{"compound": "Zn3Hg3Se5Te", "space_group": "P3m1", "method": "HSE06", "mean atomic volume [Å³ per atom]": 27.3}